Computed values

LDA gives Sb substituting for Pb (site 5 of 5) in Pb5Sn2Se2Te5 (Cm) (1 in 15) (remark: doubtful: it includes the strain energy of another functional's geometry) an energy of substitution of 1.1 eV.